DFT results

When Pd2AuIn2 (P3m1, #156) is calculated with PET-OMat-S (machine-learned potential), the volume is 20.0 Å³ per atom.
When ordered GaSe0.5S0.5 (P2/m, #10) is calculated with PET-OMat-S+D3(BJ) (machine-learned potential), the volume is 23.1 Å³ per atom.
We ran r2SCAN on Zr3Ga (P6_3/mmc, #194) and found that its volume is 20.6 Å³ per atom.
We ran MACE-MPA-0 (machine-learned potential) on WPt3 (I4/mmm) and found that its volume is 15.5 Å³ per atom.
We ran PET-OMat-S (machine-learned potential) on Y2IrPdC (P4/mmm, #123) and found that its volume is 19.1 Å³ per atom.
We ran r2SCAN on ScRhZn4 (F-43m, #216) (-1.2% strain applied along the [001] axis) and found that its volume is 14.2 Å³ per atom.
When Cu2InAlOSe3 (P1, #1) is calculated with r²SCAN+D3(BJ)-ATM, the volume is 19.6 Å³ per atom.
We ran r2SCAN on LiMgGaO3 (Imm2, #44) and found that its volume is 8.8 Å³ per atom.